DFT results

compound & space group & method & remark & E_mix (ref. Au₂Pb and Au₂Ge, both Fd3̄m) [meV/atom] \\
\hline
Au₈PbGe₃ & P4̄m2 & SevenNet-l3i5 (machine-learned potential) & doubtful: the cell and its end members may not have kept one structure & -32.54 \\